Q: What does r²SCAN give for orthorhombic RuPt₂NiAl₄ (space group Cmmm) (-1% (010) biaxial strain)?
A: The mean atomic volume is 13.3 Å³/atom.